Calculated properties

Ba$_6$Sn$_2$NH (Fm$\bar{3}$m, no. 225), (311) slab / r²SCAN / E$_{surf}$ 0.56 J/m²